Simulation summary

With r2SCAN, we obtain for LaNiSb (F-43m, No. 216) a formation enthalpy of -0.94 eV atom⁻¹.